First-principles data

DFT (r2SCAN) gives Ti5FeRh4 (P4/mmm, #123) a Ti 3d contribution to N(E_F) in states per eV per Ti atom of 0.87, a Fe 3d contribution to N(E_F) in states per eV per Fe atom of 0.39 and a Rh 4d contribution to N(E_F) in states per eV per Rh atom of 0.41.

DFT (r2SCAN) predicts that type-II clathrate Na3Si17 has a volumetric mass density of 2.28 g/cm^3.

r2SCAN+rVV10 gives C19H14O3 (P-1, #2) an average net Bader charge per C atom of 0.14 e, an average net Bader charge per H atom of 0.07 e and an average net Bader charge per O atom of -1.19 e.

r2SCAN+rVV10 predicts that SrLaRh (P3m1, #156) has an average volume per atom of 35 Å³ per atom.

DFT (r2SCAN) gives Ho2Ti3Si4 (P41212, #92) a K_0 of 121 GPa.

DFT (r2SCAN) gives Ti2Fe4Ga3 (P-3m1, #164) an average volume per atom of 13 Å³ per atom.

r2SCAN+rVV10 predicts that C13H11BrO5 (P-1, #2) has a hole effective mass m_h* at 12° to the [111] axis of 7.0 m_e and a hole effective mass m_h* at 6° to the [1−11] axis of 31 m_e.

hybrid DFT (HSE06) gives Y2MoO4(SeO3)2 (P-1, #2) a theoretical minimum direct band gap of 4.46 eV and a theoretical E_g (with SOC) of 4.42 eV.

DFT (r2SCAN) gives Ti3VC2Sb2 (P3m1, #156) a titanium 3d occupation number per atom of 2.9, a barycentre of the filled part of the Ti 3d band referenced to the Fermi energy of -2.64 eV, a vanadium 3d occupation number per atom of 3.9, a barycentre of the filled part of the V 3d band referenced to the Fermi energy of -2.37 eV, a carbon 2p occupation number per atom of 3.4 and a barycentre of the filled part of the C 2p band referenced to the Fermi energy of -3.78 eV.

DFT (r2SCAN) gives Y2Au4Zn3Al (P-4m2, #115) an aluminum 3p occupation number per atom of 2.8 and a barycentre of the filled part of the Al 3p band referenced to the Fermi energy of -3.21 eV.

DFT (r2SCAN) gives BaSbAsO6 (P312, #149) an electron effective mass in the ab plane of 0.41 m_e and an electron effective mass along c of 0.61 m_e.

DFT (r2SCAN) predicts that HfRuGa (P-62m, #189) has a volume-normalized absorption cross section of a small nanosphere in water (400–700 nm) of 9.9 μm²/μm³ and a volume-normalized absorption cross section of a small nanosphere in water (700–1350 nm) of 2.7 μm²/μm³.

r2SCAN with spin–orbit coupling predicts that C6H4Au2Cl6N2S2 (C2/c, #15) has a spin splitting of the valence band of 0.00 meV, a k-linear spin-splitting coefficient of the valence band of 0.00 eV Å, a conduction band spin-splitting energy of 0.00 meV and a CB spin-splitting coefficient α of 0.00 eV Å.

DFT (r2SCAN) predicts that Zr2Co3Ga4 (Fmmm, #69) has a DOS at the Fermi level of 0.59 per eV per atom.

DFT (r2SCAN) predicts that ScHf (Pmmn, #59) has an electric field gradient V_zz at Sc of -2.87 ×10²¹ V/m², an EFG asymmetry parameter η at the Sc site of 0.97, a magnitude of e²qQ/h at the Sc site of 15.2 MHz, a maximum scandium nuclear quadrupole resonance (NQR) frequency of 2.93 MHz, an electric field gradient V_zz at Hf of -11.3 ×10²¹ V/m² and an EFG asymmetry parameter η at the Hf site of 0.80.

DFT (r2SCAN) predicts that La2Rh3AuGe4 (P-4m2, #115) has an interband imaginary permittivity ε″ at 0.5 eV of 82, an interband imaginary permittivity ε″ at 0.75 eV of 58, an interband imaginary permittivity ε″ at 1 eV of 33, an interband imaginary permittivity ε″ at 1.25 eV of 24, an interband imaginary permittivity ε″ at 1.5 eV of 14 and an interband imaginary permittivity ε″ at 2 eV of 11.